## the reaction (CH3)2NNH2* → CH3N(CH2)NH2* + H* on Ru(0001) precovered with 0.6 cymene per nm², 1.59 nm² cell, cymene: p-cymene
harmonic transition-state theory on r2SCAN+rVV10//rev-vdW-DF2 results
remark: the same calculation in rev-vdW-DF2 missed its lab check on clean surfaces' barriers; any barrier to entering the layer is left out; may be too fast, as any rise to the separated fragments isn't counted
common logarithm of the reaction probability per surface collision from the gas phase at 300 °C, layer blocking not included: 0.0

## HCHO* → HCO* + H* on acac-precovered Rh(111) (1.9 acac/nm²), 1.57 nm² cell, acac: acetylacetonate
harmonic transition-state theory on RPBE//rev-vdW-DF2 results
remark: any barrier to entering the layer is left out
common logarithm of the reaction probability per surface collision from the gas phase at 300 °C, layer blocking not included: -3.1

## the reaction N2H4* → 2 NH2* on Mo(110) precovered with 6.2 I per nm², 1.12 nm² cell
harmonic transition-state theory on RPBE//rev-vdW-DF2 results
remark: any barrier to entering the layer is left out; only an estimate, as no saddle converged
common logarithm of the reaction probability per surface collision from the gas phase at 300 °C, layer blocking not included: -10.5

## *Ir(CH₂CHCH₂)₃ → *Ir(CH₂CHCH₂)₂(CH₂CCH₂) + *H on NH*-precovered Ir(111), 3.7 NH* nm⁻², 1.61 nm² cell
harmonic transition-state theory on RPBE//rev-vdW-DF2 results
remark: counts from the reactant's rearranged layer; the top may be too high, as its layer is in a higher form than the reactant's; the search may have missed a lower arrangement of the layer; the barrier may be too low, as DFT didn't follow the whole path; any barrier to entering the layer is left out; may be too fast, as any rise to the separated fragments isn't counted
common logarithm of the reaction probability per surface collision from the gas phase at 300 °C, layer blocking not included: -19.0

## reaction Ru(EtCp)2* → Ru(cyclo[C(CHCH3)CHCHCHCH])(EtCp)* + H* on Al-terminated RuAl(100) precovered with 22.3 Ru per nm², 1.61 nm² cell
harmonic transition-state theory on optB88-vdW//rev-vdW-DF2 results
remark: the same calculation in rev-vdW-DF2 missed its lab check on clean surfaces' barriers; the search may have missed a lower arrangement of the layer; may be too fast, as any rise to the separated fragments isn't counted
log10 of the reactive sticking probability at 300 °C: 0.0

## the reaction H2O* → OH* + H* on Si-terminated IrSi(011) (axes b < a < c) precovered with 15.3 Si per nm², 1.57 nm² cell
harmonic transition-state theory on rev-vdW-DF2 results
remark: this method missed its lab check on clean surfaces' barriers; the layer is metastable
log10 of the reactive sticking probability at 300 °C: -0.5

## reaction Co(iPr-dad)2* → Co(CH3CH(CH3)NCHCNCH(CH3)CH3)(iPr-dad)* + H* on Si-terminated CoSi2(111) precovered with 2.0 N(CH3)2 per nm², 1.49 nm² cell, iPr-dad: 1,4-diisopropyl-1,4-diazabutadiene
harmonic transition-state theory on optB88-vdW//rev-vdW-DF2 results
remark: the same calculation in rev-vdW-DF2 missed its lab check on clean surfaces' barriers; the barrier may be too high, as the path starts above the reactants' lowest state; any barrier to entering the layer is left out; may be too fast, as any rise to the separated fragments isn't counted
common logarithm of the reaction probability per surface collision from the gas phase at 300 °C, layer blocking not included: -2.7

## Ti–CH₃CH(CH₃)O bond scission in surface-bound Ti(CH₃CH(CH₃)O)4, yielding Ti(CH₃CH(CH₃)O)3* and CH₃CH(CH₃)O*, on the Si-terminated (111) facet of C54-phase TiSi₂ with 13.2 coadsorbed H atoms per nm², 1.82 nm² cell
harmonic transition-state theory on optB88-vdW//rev-vdW-DF2 results
remark: the same calculation in rev-vdW-DF2 missed its lab check on clean surfaces' barriers; the layer has a lower arrangement that the search missed; the saddle has no imaginary mode on a rigid slab; the surface itself rearranges; the search may have missed a lower arrangement of the layer; may include a further rebuilding of the surface; any barrier to entering the layer is left out; may be too fast, as any rise to the separated fragments isn't counted
common logarithm of the reaction probability per surface collision from the gas phase at 300 °C, layer blocking not included: -1.5